Calculated properties

[r2SCAN+rVV10] α-cristobalite SiO2(101) slab with single (Q3) silanols at a coverage of 4.9 nm⁻², O atom (in C4H12NO3Si; bonded to 2 O) of the adsorbed product of the step O-SiMe2(NMe2)* + O3 → O-SiMe(NMe2)(OOOMe)* (earlier: SiMe2(NMe2)2 binds at O-H and loses NMe2 as HNMe2), θ = 0.61 nm⁻² (remark: the product may have lower forms): minimum O–O bond length = 1.39 angstrom, length of the longest oxygen–oxygen bond = 1.51 angstrom, height z (z = 0 at the top heavy atom of the adsorbate-free surface) = 2.8 angstrom
[TASK] an O vacancy near the interface of amorphous ZrO2 on amorphous Al2O3, 1.9 Å into the amorphous Al2O3 from interface 1, at a site bonded to 3 Al (remark: one site in one model; shallow levels aren't counted; includes a wider rearrangement of the stack; a lower structure may be missing): thermodynamically stable charge state with EF at the valence band maximum of amorphous ZrO2 = 2 e, equilibrium defect charge in the n-type limit, EF = EC of amorphous ZrO2 = 0.00 e
[RPBE] a single W adatom on Cu(111) with Zr in a quarter of its top layer (remark: not checked against measurements; the adatom is metastable, as it's lower once it enters or rearranges the surface; the added element's arrangement is assumed): Ed (hopping, easiest direction) = 0.114 eV, adatom–surface atom exchange barrier, Eex = 0.476 eV
[DFT (r2SCAN)] Ag at the Rh(111)/α-Al2O3(0001) coincidence interface with Al-terminated α-Al2O3, solute on the most open Rh site, one per 0.75 nm², 3:1 cell match, 30° rotation, Al2O3 strain -2.2% and -2.2% (remark: not checked against measurements; an idealized interface, with no sites tried inside the Al2O3; the cell's two interfaces act on each other across the thin layer; the host has moments that may be an artifact): segregation energy from substitutional solution in bulk rhodium (negative when the solute is bound) = -0.07 eV
[PBEsol ΔSCF on r2SCAN+rVV10 geometries] (0001)-oriented α-Al2O3 with its surface hydroxylated to 15.3 bridging OH per nm², C atom (in a molecule with no bond to the surface; bonded to 3 H and N; one of 4 alike) of intact adsorbed Hf(NEtMe)4, θ = 0.73 nm⁻² (remark: not checked against measurements): C 1s binding-energy shift relative to gas-phase Hf(NEtMe)4 (C bonded to 3 H and N), averaged over 4 atoms of this kind = -0.82 eV
[PBE0-D3(BJ)//ωB97X-D3(BJ)] gas-phase Cp protonolysis RuEtCp(CO)2 + CH3CH2OH → Ru(CH3CH2O)(C2H5)(CO)2 + CpH (remark: the same calculation in ωB97M-V missed its lab check on transition metals' reaction enthalpies): reaction enthalpy ΔHr (298 K) = 160.6 kJ/mol
[ωB97M-V without VV10//ωB97X-D3(BJ)] gaseous MnCp(CO)2(OH2), name: aquadicarbonyl(cyclopentadienyl)manganese (remark: not checked against measurements): mean static electronic polarisability = 17.1 Å3
[HSE06-D3//r2SCAN+rVV10] Si2H6 adsorbed on Si(100)-(2×1), with one NH2 and one H on each dimer, and every NH2 on the same side of the row, coverage 0.85 per nm², reacted: split into SiNH5 (with NH2 from the surface, unbound) and SiH3 (on Si), 1 Si-Si bond opened (remark: not checked against measurements; other products may be lower): reactive adsorption energy from the gas (negative if exothermic) = -0.76 eV
[r2SCAN on HSE06 geometries] zincblende GaAs, tungsten incorporated on the gallium sublattice, charge 0, spin 1/2, about D2d symmetry, nucleus: Ga with 4 As at 2.45 to 2.47 Å, 4.02 Å from the atom with the most spin, mean of 4 alike (remark: the ground state is unsure; the isotropic part lacks core polarization; in a test radical the isotropic part was over 25% off the all-electron value): Fermi contact term for ⁶⁹Ga = 143 MHz, axial hyperfine coupling constant b of ⁶⁹Ga (with A∥ = a + 2b) = 7.08 MHz
[harmonic transition-state theory on r2SCAN+rVV10//rev-vdW-DF2] SiHCl3* → SiHCl2* + Cl* on O-precovered, Si-terminated tetragonal MoSi2(112) (12.1 O/nm²), cell cross-section 1.24 nm^2 (remark: the same calculation in rev-vdW-DF2 missed its lab check on clean surfaces' barriers; the surface itself rearranges; the layer has a lower arrangement that the search missed; may include a further rebuilding of the surface; the barrier may be too low, as DFT didn't follow the whole path): log10 of the forward rate constant in s⁻¹ at 200 °C = -1.8, log10 of the forward rate constant in s⁻¹ at 300 °C = 0.7, log10 of the forward rate constant in s⁻¹ at 400 °C = 2.5, log10 of the reverse rate coefficient in s⁻¹ per surface site at 300 °C, for unit coverages of the reacting species = 0.8
[RPBE on rescaled r2SCAN geometries] Nb4N3 (space group I4/mmm), V_N–B complex, minimum-energy N site, B bound to 6 Nb, vacancy formation energy included, B precursor B2H6 liberating H2, N referenced to the pure element (remark: not checked against measurements; a site further from the vacancy may bind it more): solution energy without ZPE correction = 1.13 eV, impurity solution energy after r2SCAN zero-point correction = 0.83 eV
[ωB97M-V/SMD//B3LYP-D4] aqueous-phase Ge-O bond scission by HCl in the SiGe oxide model cluster Ge(OH)F2-OSiH3, 1 M pre-complexed etchant, +3 explicit H2O, associative route, alternative to the lowest route found (remark: this method missed its lab check): largest free energy barrier at 25 °C measured from the reactants or any preceding minimum = 50.2 kJ/mol
[G0W0@ωB97X-D3(BJ)//ωB97X-D3(BJ)] gaseous SiBr2I2, name: dibromodiiodosilane (remark: not checked against measurements): electron binding energy of occupied level 10, numbered downward from the highest with degenerate levels taken together = 21.5 eV, electron binding energy of occupied level 11, numbered downward from the highest with degenerate levels taken together = 22.2 eV, electron binding energy of occupied level 12, numbered downward from the highest with degenerate levels taken together = 24.6 eV, electron binding energy of occupied level 13, numbered downward from the highest with degenerate levels taken together = 25.2 eV
[r2SCAN molecular dynamics] InP (space group F-43m), P knock-on, 15.7 eV PKA bonded to 4 In, 144-atom supercell, 0 K, recoil along [-0.08 -1 -0.75], 33° from the direction to a bonded neighbor, impact parameter 0.7 Å relative to the P atom 4.1 Å ahead, single trajectory: distance between the recoiling atom and its original site 436.54 fs into the recoil = 4.12 angstrom, distance between the recoiling atom and its original site 650.5 fs into the recoil = 4.01 angstrom, distance between the recoiling atom and its original site 976.59 fs into the recoil = 3.89 angstrom
[r2SCAN ΔSCF on r2SCAN+rVV10 geometries] bare (0001) face of beta-Si3N4, Co atom (bonded to 4 C and Co) of intact adsorbed dicobalt hexacarbonyl tert-butylacetylene, θ = 0.67 nm⁻² (remark: its lab check passed, but had no case like this; the surface is metastable, as it has a lower form; partly dissociated, with a bond stretched by over 18%; its calibration, in a metal, may not carry over; at best metastable, as a reacted form is lower; a bond of the surface opens; less sure for a transition metal in a compound): EB(Co 2p3/2) (adsorbate-free surface E_vac = 0, calibrated to one experimental line) = 786.19 eV
[hybrid DFT (HSE06)] monoclinic ZrO2 (space group P21/c), nitrogen–magnesium defect pair (N_O–Mg_Zr), lowest formation energy configuration for each q (remark: the supercell may bias an open shell's anisotropy; not checked against measurements): dE_f/dε for biaxial strain in the (001) plane, tension positive, q = 0 = 0 meV/%, ∂E_form/∂ε for [100] uniaxial loading with free lateral relaxation, tensile strain positive, charge 0 = -34 meV/%